DFT results

When the reaction Hf(MeCp)2* → Hf(MeCp)* + (MeCp)* on Si-terminated HfSi(210) (axes b < c < a) is calculated with RPBE//rev-vdW-DF2, the activation barrier from the adsorbed reactant is 0.50 eV.

When the reaction HCOOH* → HCOO* + H* on Ru(0001) precovered with 9.8 O per nm² (1.02 nm² cell) is calculated with rev-vdW-DF2 (remark: this method missed its lab check on clean surfaces' barriers), the activation barrier from the adsorbed reactant is 0.71 eV, the reverse activation barrier from the separately adsorbed products is 1.06 eV and the energy of the transition state less that on the clean surface, both relative to the gas is 0.32 eV.